Simulation summary

Compound & System & Method & Remark & Shortest O-Hf bond distance [angstrom] & d$_{max}$(O–Hf) [angstrom] & Length of the O-Hf bond to the adsorbed species [angstrom] \\
\hline
a-HfO$_{2}$ with OH coverage of 6.7 nm⁻² & surface O atom (bonded to 2 Hf, and to Hf of the adsorbate; 2.2 Å below the adsorbate-free surface's top heavy atom) beside the adsorbed product of the step O-H* + O-Hf(NMe2)3* → (O)2Hf(NMe2)2* + HNMe2 (earlier: Hf(NMe2)4 binds at O-H and loses NMe2 as HNMe2), at a coverage of 0.84/nm² & r²SCAN+rVV10 & one small patch, and a learned potential made the glass; the product may have lower forms & 1.96 & 2.01 & 2.33 \\